Relaxed structures from a DFT study of the ligand transfer F* + CCl4 → Cl* + CFCl3, which hands Cl to a top Al atom (originally bonded to 6 F) on α-AlF3(01-12) at its sixfold site

They can include metastable forms and reference structures, such as a clean host or a free molecule. Learned potentials proposed many of the starting structures, and made any amorphous part.

A slab (Al48ClF143), relaxed in r2SCAN+rVV10 with the first 56 atoms held:
192
Lattice="13.872 0 0 0.5614 13.8607 0 0 0 27.5" pbc="T T F"
F 6.68 0.451 6
F 13.616 0.451 6.001
F 3.353 3.916 6
F 10.285 3.914 6.001
F 6.958 7.379 6.001
F 13.898 7.383 6
F 3.633 10.847 6
F 10.57 10.849 6
F 1.965 0.369 7.363
F 8.901 0.369 7.363
F 3.991 1.794 7.396
F 10.927 1.794 7.397
F 5.574 3.834 7.363
F 12.509 3.834 7.362
F 0.663 5.26 7.395
F 7.6 5.259 7.396
F 2.246 7.3 7.363
F 9.181 7.299 7.362
F 4.272 8.725 7.396
F 11.207 8.725 7.395
F 5.854 10.765 7.363
F 12.791 10.765 7.363
F 0.944 12.19 7.396
F 7.88 12.19 7.396
Al 0.153 0.141 7.579
Al 7.089 0.141 7.579
Al 3.762 3.606 7.579
Al 10.697 3.606 7.58
Al 0.434 7.072 7.579
Al 7.37 7.071 7.579
Al 4.042 10.536 7.579
Al 10.978 10.537 7.579
Al 3.605 0.18 7.966
Al 10.541 0.18 7.967
Al 0.277 3.646 7.966
Al 7.214 3.645 7.967
Al 3.886 7.111 7.966
Al 10.822 7.111 7.965
Al 0.559 10.576 7.966
Al 7.494 10.576 7.966
F 6.93 1.913 8.076
F 13.866 1.913 8.076
F 2.002 3.298 8.083
F 8.938 3.297 8.086
F 3.603 5.378 8.076
F 10.539 5.378 8.075
F 5.611 6.763 8.085
F 12.546 6.763 8.082
F 7.211 8.843 8.075
F 14.147 8.843 8.077
F 2.283 10.227 8.084
F 9.219 10.228 8.083
F 3.883 12.308 8.076
F 10.819 12.308 8.077
F 5.891 13.693 8.084
F 12.827 13.693 8.084
F 4.139 3.339 9.424
F 11.076 3.341 9.424
F 0.812 6.804 9.424
F 7.748 6.806 9.424
F 4.421 10.269 9.424
F 11.356 10.268 9.423
F 1.093 13.735 9.423
F 8.028 13.734 9.424
F 3.295 0.603 9.616
F 10.229 0.603 9.616
F 6.903 4.067 9.616
F 13.84 4.069 9.616
F 3.575 7.533 9.616
F 10.513 7.533 9.616
F 7.183 10.997 9.616
F 14.119 10.998 9.616
F 5.459 0.597 10.88
F 12.394 0.595 10.877
F 0.67 2.015 10.88
F 7.604 2.014 10.884
F 2.131 4.062 10.882
F 9.067 4.061 10.881
F 4.277 5.48 10.883
F 11.214 5.48 10.882
F 5.739 7.526 10.88
F 12.676 7.527 10.882
F 0.949 8.945 10.884
F 7.886 8.946 10.884
F 2.411 10.991 10.879
F 9.347 10.992 10.879
F 4.558 12.41 10.882
F 11.493 12.409 10.881
Al 0.274 0.276 11.14
Al 7.21 0.275 11.142
Al 3.882 3.741 11.142
Al 10.819 3.741 11.142
Al 0.555 7.205 11.143
Al 7.491 7.206 11.142
Al 4.163 10.671 11.142
Al 11.099 10.67 11.141
Al 3.746 0.278 11.352
Al 10.681 0.277 11.352
Al 0.418 3.743 11.353
Al 7.353 3.743 11.352
Al 4.026 7.209 11.353
Al 10.963 7.208 11.353
Al 0.698 10.674 11.353
Al 7.634 10.675 11.354
F 3.495 2.042 11.616
F 10.432 2.041 11.613
F 5.599 3.42 11.611
F 12.537 3.418 11.611
F 7.104 5.506 11.614
F 14.04 5.506 11.616
F 2.272 6.884 11.612
F 9.209 6.884 11.611
F 3.776 8.972 11.615
F 10.712 8.971 11.615
F 5.88 10.35 11.613
F 12.816 10.35 11.612
F 7.383 12.438 11.614
F 14.321 12.437 11.615
F 2.553 13.815 11.61
F 9.488 13.814 11.609
F 6.904 0.735 12.882
F 13.84 0.742 12.875
F 3.578 4.206 12.879
F 10.519 4.208 12.878
F 7.186 7.67 12.876
F 14.125 7.669 12.881
F 3.855 11.135 12.879
F 10.791 11.131 12.878
F 4.138 0.002 13.069
F 0.806 3.467 13.072
F 7.739 3.467 13.069
F 4.412 6.936 13.073
F 11.353 6.939 13.073
F 1.09 10.401 13.071
F 8.026 10.409 13.073
F 11.633 13.858 13.066
F 2.121 0.627 14.405
F 9.061 0.625 14.393
F 4.266 2.139 14.401
F 11.198 2.132 14.373
F 5.729 4.09 14.425
F 12.666 4.08 14.43
F 0.935 5.602 14.409
F 7.874 5.603 14.397
F 2.401 7.553 14.435
F 9.338 7.554 14.422
F 4.544 9.071 14.409
F 11.48 9.069 14.423
F 6.009 11.025 14.416
F 12.943 11.022 14.41
F 1.218 12.537 14.411
F 8.154 12.538 14.434
Al 0.38 0.413 14.523
Al 7.314 0.415 14.534
Al 3.987 3.876 14.529
Al 10.923 3.872 14.529
Al 0.658 7.34 14.532
Al 7.595 7.339 14.525
Al 4.266 10.809 14.53
Al 11.202 10.806 14.528
Al 3.883 0.397 14.91
Al 10.818 0.401 14.915
Al 0.56 3.856 14.919
Al 7.496 3.862 14.914
Al 4.168 7.324 14.919
Al 11.1 7.32 14.92
Al 0.835 10.79 14.914
Al 7.77 10.787 14.921
F 5.683 0.098 15.1
F 12.616 0.09 15.081
F 0.256 2.053 15.137
F 7.197 2.06 15.136
F 2.36 3.552 15.097
F 9.294 3.557 15.085
F 3.862 5.522 15.137
F 10.801 5.519 15.128
F 5.968 7.017 15.094
F 12.902 7.019 15.102
F 0.532 8.989 15.131
F 7.47 8.986 15.123
F 2.637 10.488 15.103
F 9.574 10.491 15.104
F 4.142 12.456 15.131
F 11.081 12.459 15.126
F 3.58 0.825 16.485
F 0.275 4.281 16.498
F 7.214 4.298 16.491
F 10.806 7.733 16.5
F 3.892 7.752 16.5
F 0.531 11.216 16.49
F 7.468 11.188 16.503
Cl 10.457 0.959 16.947

A slab (Al48CCl4F144), relaxed in r2SCAN+rVV10 with the first 56 atoms held:
197
Lattice="13.872 0 0 0.5614 13.8607 0 0 0 27.5" pbc="T T F"
F 6.68 0.451 6
F 13.616 0.451 6.001
F 3.353 3.916 6
F 10.285 3.914 6.001
F 6.958 7.379 6.001
F 13.898 7.383 6
F 3.633 10.847 6
F 10.57 10.849 6
F 1.965 0.369 7.363
F 8.901 0.369 7.363
F 3.991 1.794 7.396
F 10.927 1.794 7.397
F 5.574 3.834 7.363
F 12.509 3.834 7.362
F 0.663 5.26 7.395
F 7.6 5.259 7.396
F 2.246 7.3 7.363
F 9.181 7.299 7.362
F 4.272 8.725 7.396
F 11.207 8.725 7.395
F 5.854 10.765 7.363
F 12.791 10.765 7.363
F 0.944 12.19 7.396
F 7.88 12.19 7.396
Al 0.153 0.141 7.579
Al 7.089 0.141 7.579
Al 3.762 3.606 7.579
Al 10.697 3.606 7.58
Al 0.434 7.072 7.579
Al 7.37 7.071 7.579
Al 4.042 10.536 7.579
Al 10.978 10.537 7.579
Al 3.605 0.18 7.966
Al 10.541 0.18 7.967
Al 0.277 3.646 7.966
Al 7.214 3.645 7.967
Al 3.886 7.111 7.966
Al 10.822 7.111 7.965
Al 0.559 10.576 7.966
Al 7.494 10.576 7.966
F 6.93 1.913 8.076
F 13.866 1.913 8.076
F 2.002 3.298 8.083
F 8.938 3.297 8.086
F 3.603 5.378 8.076
F 10.539 5.378 8.075
F 5.611 6.763 8.085
F 12.546 6.763 8.082
F 7.211 8.843 8.075
F 14.147 8.843 8.077
F 2.283 10.227 8.084
F 9.219 10.228 8.083
F 3.883 12.308 8.076
F 10.819 12.308 8.077
F 5.891 13.693 8.084
F 12.827 13.693 8.084
F 4.142 3.335 9.421
F 11.074 3.339 9.422
F 7.752 6.805 9.42
F 4.423 10.269 9.423
F 11.356 10.269 9.423
F 1.094 13.73 9.419
F 8.028 13.735 9.424
F 0.797 6.82 9.452
F 3.293 0.604 9.615
F 10.225 0.604 9.615
F 6.901 4.069 9.616
F 13.836 4.067 9.614
F 3.577 7.537 9.614
F 10.524 7.537 9.616
F 7.181 11.001 9.615
F 14.117 10.988 9.618
F 5.458 0.598 10.879
F 12.391 0.597 10.873
F 0.668 2.009 10.867
F 7.603 2.016 10.885
F 2.132 4.056 10.875
F 9.065 4.062 10.88
F 4.288 5.476 10.872
F 11.213 5.48 10.88
F 5.744 7.531 10.866
F 12.681 7.53 10.931
F 0.948 8.941 10.926
F 7.886 8.95 10.881
F 2.41 10.99 10.874
F 9.345 10.996 10.876
F 4.557 12.411 10.881
F 11.49 12.412 10.879
Al 0.272 0.275 11.133
Al 7.209 0.277 11.141
Al 3.883 3.741 11.136
Al 10.819 3.742 11.139
Al 7.491 7.208 11.135
Al 4.161 10.669 11.138
Al 11.097 10.672 11.138
Al 0.561 7.2 11.204
Al 3.743 0.279 11.349
Al 10.679 0.28 11.348
Al 0.417 3.737 11.348
Al 4.032 7.206 11.346
Al 7.352 3.746 11.351
Al 10.963 7.21 11.354
Al 0.696 10.673 11.354
Al 7.633 10.677 11.351
F 3.497 2.042 11.615
F 10.428 2.042 11.613
F 5.599 3.419 11.612
F 12.533 3.412 11.608
F 7.103 5.51 11.613
F 14.04 5.489 11.624
F 2.291 6.867 11.611
F 9.206 6.886 11.602
F 3.781 8.971 11.615
F 10.705 8.976 11.615
F 5.88 10.354 11.614
F 12.811 10.358 11.617
F 7.383 12.44 11.616
F 14.318 12.44 11.605
F 2.551 13.816 11.61
F 9.486 13.816 11.612
F 6.902 0.74 12.88
F 13.835 0.742 12.868
F 3.575 4.21 12.872
F 10.512 4.206 12.875
F 7.187 7.676 12.871
F 3.853 11.141 12.874
F 10.782 11.14 12.874
F 14.172 7.622 12.953
F 4.137 0.006 13.068
F 11.068 0.003 13.067
F 0.806 3.425 13.061
F 7.737 3.472 13.071
F 4.456 6.929 13.056
F 11.321 6.931 13.072
F 1.093 10.433 13.07
F 8.023 10.412 13.073
F 0.94 5.559 14.346
F 2.123 0.639 14.406
F 9.06 0.638 14.401
F 4.271 2.145 14.405
F 11.192 2.132 14.389
F 5.727 4.099 14.427
F 12.659 4.078 14.422
F 7.875 5.608 14.407
F 2.444 7.58 14.353
F 9.331 7.564 14.428
F 4.566 9.083 14.401
F 11.472 9.077 14.421
F 6.01 11.044 14.421
F 12.935 11.046 14.424
F 1.226 12.547 14.41
F 8.159 12.545 14.432
Al 0.379 0.418 14.514
Al 7.312 0.419 14.53
Al 3.983 3.884 14.519
Al 10.918 3.876 14.523
Al 7.591 7.346 14.52
Al 4.267 10.815 14.52
Al 11.196 10.811 14.519
Al 0.707 7.306 14.67
Al 3.883 0.403 14.906
Al 10.816 0.4 14.909
Al 0.561 3.858 14.893
Al 7.492 3.866 14.912
Al 4.167 7.334 14.886
Al 11.1 7.321 14.903
Al 0.835 10.797 14.901
Al 7.77 10.794 14.917
F 5.683 0.097 15.1
F 12.614 0.087 15.076
F 0.251 2.052 15.134
F 7.189 2.063 15.136
F 2.363 3.546 15.101
F 9.289 3.555 15.087
F 3.855 5.53 15.127
F 10.788 5.516 15.137
F 5.969 7.019 15.092
F 12.872 7.011 15.063
F 0.515 9.026 15.097
F 7.462 8.994 15.124
F 2.644 10.49 15.107
F 9.571 10.493 15.104
F 4.137 12.462 15.129
F 11.062 12.465 15.118
F 3.588 0.822 16.488
F 0.269 4.254 16.486
F 7.209 4.286 16.496
F 1.215 6.903 16.47
F 10.798 7.725 16.495
F 3.911 7.756 16.48
F 0.559 11.242 16.487
F 7.477 11.199 16.503
Cl 10.454 0.938 16.955
C 0.987 7.163 17.965
Cl 13.19 6.849 18.226
Cl 1.41 8.814 18.197
Cl 2.053 6.041 18.715

A slab (Al48CCl4F144), relaxed in r2SCAN+rVV10 with the first 56 atoms held:
197
Lattice="13.872 0 0 0.5614 13.8607 0 0 0 27.5" pbc="T T F"
F 6.68 0.451 6
F 13.616 0.451 6.001
F 3.353 3.916 6
F 10.285 3.914 6.001
F 6.958 7.379 6.001
F 13.898 7.383 6
F 3.633 10.847 6
F 10.57 10.849 6
F 1.965 0.369 7.363
F 8.901 0.369 7.363
F 3.991 1.794 7.396
F 10.927 1.794 7.397
F 5.574 3.834 7.363
F 12.509 3.834 7.362
F 0.663 5.26 7.395
F 7.6 5.259 7.396
F 2.246 7.3 7.363
F 9.181 7.299 7.362
F 4.272 8.725 7.396
F 11.207 8.725 7.395
F 5.854 10.765 7.363
F 12.791 10.765 7.363
F 0.944 12.19 7.396
F 7.88 12.19 7.396
Al 0.153 0.141 7.579
Al 7.089 0.141 7.579
Al 3.762 3.606 7.579
Al 10.697 3.606 7.58
Al 0.434 7.072 7.579
Al 7.37 7.071 7.579
Al 4.042 10.536 7.579
Al 10.978 10.537 7.579
Al 3.605 0.18 7.966
Al 10.541 0.18 7.967
Al 0.277 3.646 7.966
Al 7.214 3.645 7.967
Al 3.886 7.111 7.966
Al 10.822 7.111 7.965
Al 0.559 10.576 7.966
Al 7.494 10.576 7.966
F 6.93 1.913 8.076
F 13.866 1.913 8.076
F 2.002 3.298 8.083
F 8.938 3.297 8.086
F 3.603 5.378 8.076
F 10.539 5.378 8.075
F 5.611 6.763 8.085
F 12.546 6.763 8.082
F 7.211 8.843 8.075
F 14.147 8.843 8.077
F 2.283 10.227 8.084
F 9.219 10.228 8.083
F 3.883 12.308 8.076
F 10.819 12.308 8.077
F 5.891 13.693 8.084
F 12.827 13.693 8.084
F 4.142 3.339 9.421
F 11.075 3.341 9.425
F 0.812 6.8 9.419
F 7.749 6.806 9.424
F 4.423 10.265 9.421
F 11.356 10.267 9.421
F 8.033 13.734 9.419
F 1.079 13.751 9.453
F 3.293 0.607 9.613
F 10.242 0.609 9.616
F 6.901 4.071 9.616
F 13.838 4.055 9.618
F 3.573 7.536 9.615
F 10.507 7.534 9.614
F 7.181 10.998 9.615
F 14.116 10.996 9.615
F 5.461 0.599 10.861
F 12.401 0.602 10.923
F 0.668 2.01 10.932
F 7.605 2.018 10.881
F 2.13 4.06 10.874
F 9.065 4.066 10.881
F 4.276 5.482 10.878
F 11.21 5.483 10.88
F 5.739 7.529 10.878
F 12.672 7.527 10.877
F 0.947 8.94 10.87
F 7.885 8.948 10.886
F 2.411 10.985 10.876
F 9.346 10.993 10.875
F 4.566 12.407 10.868
F 11.494 12.41 10.877
Al 7.21 0.278 11.134
Al 3.88 3.74 11.137
Al 10.818 3.742 11.141
Al 0.553 7.204 11.134
Al 7.49 7.208 11.14
Al 4.163 10.672 11.136
Al 11.099 10.672 11.136
Al 0.279 0.27 11.206
Al 3.749 0.276 11.343
Al 4.025 7.21 11.349
Al 10.96 7.21 11.349
Al 0.696 10.668 11.348
Al 10.684 0.28 11.351
Al 0.416 3.742 11.356
Al 7.352 3.746 11.351
Al 7.633 10.678 11.352
F 3.501 2.041 11.613
F 10.426 2.046 11.617
F 5.598 3.424 11.612
F 12.532 3.427 11.618
F 7.102 5.51 11.615
F 14.038 5.509 11.606
F 2.271 6.886 11.61
F 9.206 6.887 11.613
F 3.778 8.973 11.616
F 10.708 8.973 11.612
F 12.812 10.344 11.609
F 5.881 10.351 11.614
F 7.384 12.44 11.613
F 14.319 12.42 11.624
F 2.569 13.799 11.613
F 9.488 13.816 11.599
F 6.894 0.739 12.87
F 3.573 4.218 12.87
F 10.513 4.217 12.877
F 7.183 7.673 12.877
F 14.119 7.667 12.871
F 3.856 11.143 12.872
F 10.785 11.136 12.872
F 13.879 0.688 12.96
F 0.811 3.501 13.073
F 7.739 3.475 13.07
F 4.417 6.941 13.07
F 11.345 6.937 13.07
F 1.083 10.358 13.061
F 8.025 10.414 13.074
F 4.734 13.852 13.05
F 11.629 13.857 13.064
F 2.157 0.64 14.349
F 9.057 0.64 14.329
F 1.198 12.491 14.35
F 11.194 2.147 14.392
F 4.285 2.151 14.369
F 5.732 4.106 14.424
F 12.661 4.111 14.443
F 0.947 5.612 14.415
F 7.87 5.611 14.413
F 2.403 7.567 14.417
F 9.333 7.562 14.433
F 4.552 9.08 14.414
F 11.472 9.07 14.403
F 6.009 11.038 14.418
F 12.934 11.016 14.427
F 8.165 12.542 14.442
Al 7.316 0.42 14.517
Al 3.989 3.883 14.514
Al 10.92 3.887 14.525
Al 0.659 7.345 14.518
Al 7.591 7.346 14.525
Al 4.265 10.82 14.52
Al 11.194 10.808 14.518
Al 0.419 0.375 14.678
Al 3.887 0.409 14.873
Al 10.803 0.404 14.885
Al 0.563 3.863 14.905
Al 7.494 3.864 14.913
Al 4.165 7.332 14.91
Al 11.101 7.328 14.913
Al 0.838 10.786 14.893
Al 7.769 10.794 14.918
F 5.688 0.097 15.085
F 12.574 0.1 15.097
F 0.239 2.092 15.102
F 7.199 2.061 15.13
F 2.37 3.552 15.101
F 9.291 3.57 15.089
F 3.86 5.529 15.127
F 10.79 5.532 15.137
F 5.964 7.026 15.1
F 12.902 7.02 15.09
F 0.532 8.984 15.128
F 7.463 8.993 15.124
F 2.643 10.486 15.097
F 9.571 10.486 15.107
F 4.14 12.466 15.133
F 11.06 12.46 15.116
F 3.633 0.861 16.459
F 0.306 4.297 16.497
F 7.205 4.278 16.497
F 3.877 7.749 16.495
F 10.828 7.754 16.497
F 0.552 11.17 16.49
F 7.465 11.188 16.505
F 1.499 13.805 16.473
Cl 10.297 0.953 16.91
C 0.845 0.183 17.988
Cl 1.125 1.868 18.186
Cl 13.687 13.562 18.417
Cl 2.642 13.026 18.619
